DFT results

- monoclinic Co3Mo3Ge2Si2 (#6): r2SCAN meta-GGA volume 14 Å³/atom
- ScIn3AlGaN6 (Cm): PET-OMAD-S (machine-learned potential) volume 14 Å³/atom